Calculated properties

compound	symmetry	system	measured	method	result
AgGaSe4Si	I-4, tetragonal	-	AgGaSe4Si (orthorhombic): band gap 2.33 eV (300 K)	HSE06	computed band-gap energy 2.60 eV
ordered ZnSe0.6Te0.4	R3m, rhombohedral	-	-	LDA	CBM effective mass 0.06 mₑ
Cs3Cu2P2Rb	Pm, monoclinic	-	-	r2SCAN	V/N 32.2 A^3/atom
GaAlPBi	P-4m2	on the lattice of GaAlPSb	-	r²SCAN+D3(BJ)	computed minimum direct band gap 0.252 eV
Ta3W	Immm, orthorhombic	-	-	EAM (force field)	V/N 17.4 A^3/atom
I3PbTl	R-3, rhombohedral	-	-	HISS	softest optical mode frequency at q = 0 (negative if unstable) 21.55 cm⁻¹
AlHfN2Y	C2/m, monoclinic	-	-	rVV10	computed band-gap energy 0.00 eV
SrLaPd4As4	Cmmm	-	-	PBEsol+DMFT	largest long-lived d-shell local moment in the paramagnetic state 0.024 μ_B; largest instantaneous d-shell moment m_inst 0.718 μ_B; quasiparticle mass renormalization 1.018